Simulation summary

- Ca4H3F5 (Pm): hybrid DFT (HSE06) average distance between F and its 3 nearest neighbours 2.377 angstrom, average distance between H and its 3 nearest neighbours 2.316 angstrom